Compound	Space group	Case	measured	Functional	Remark	Result
trigonal ordered Mg0.5Cd0.5S0.5Te0.5	P3m1, No. 156	(0001) in-plane biaxial strain of +3%	-	r2SCAN	without LO-TO splitting	highest optical phonon frequency at Γ 342 cm-1
CdHgSe2	P3m1	-1.2% uniaxial strain along [1-100]	-	PBE	-	a-axis length 4.380 Å; length of lattice vector c 7.219 Å; calculated density 6.461 g/cc; average nearest-neighbour interatomic distance 2.692 Å; shortest Hg–neighbor distance in the first coordination shell 2.702 Å; longest Hg–neighbour distance in the first coordination sphere 2.715 Å
SiS2	C2	-	SiS2 (Ibam): formation enthalpy = -250.6 kJ/mol (298 K)	MACE-MPA-0 (machine-learned potential)	-	formation energy per atom -0.50 eV per atom
trigonal ordered ZrSe0.25Te1.75	P3m1, No. 156	-	-	rVV10	-	electronic DOS in a window of about ±0.4 eV centered on the Fermi energy 0.430 states/eV per atom; shear modulus (VRH average) 13.21 GPa; Hill-averaged Young's modulus 34.98 GPa; elastic stiffness c11 79.34 GPa; elastic stiffness c12 30.33 GPa; elastic stiffness c13 14.42 GPa
monoclinic PbSi2	C2/m, No. 12	(001) in-plane biaxial strain of +0.8%	-	PBE	-	longest Pb–neighbour distance in the first coordination sphere 3.001 Å; ε_⊥ (normal to the (001) plane) -0.571 %
L10 NiZn	-	uniaxially strained by -1% along [110]	-	PBEsol	-	electronic DOS in a window of about ±0.2 eV centered on the Fermi energy 0.322 states/eV per atom
orthorhombic ordered Mg0.375Zn0.625Te	Pmm2, No. 25	ordering with Pmm2 symmetry, 54% of pairs unlike	-	PET-MAD-S 1.6 (machine-learned potential)	-	atomic volume 30.4 Å³/atom
tetragonal K2ZrWO6	P4/mmm, No. 123	+3% [110]/[001] shear strain	-	r2SCAN	-	calculated bandgap energy 0.00 eV
Zr3CN2	C2/m	C2/m order with 50% unlike pairs	-	LDA	doubtful: it includes the strain energy of another functional's geometry	formation energy per atom -1.79 eV per atom
monoclinic CoNi2Cu	P2/m, No. 10	under biaxial strain of -3.6% in the (010) plane, other dimensions fixed	-	PBEsol	doubtful	average of the two in-plane principal stresses (tension taken as positive) -22.80 GPa
rhombohedral BaPbO2	R-3m, No. 166	-	-	PBEsol	-	elastic stiffness c44 11.91 GPa; VRH Poisson's ratio 0.344; polycrystalline longitudinal elastic wave velocity v_l 3.170 km s⁻¹; polycrystalline shear wave velocity 1.545 km s⁻¹; Θ_D (elastic) 180.4 K
cubic C	Fd-3m, No. 227	-	bulk modulus = 433 GPa (diamond)	LDA	-	bulk modulus K 466 GPa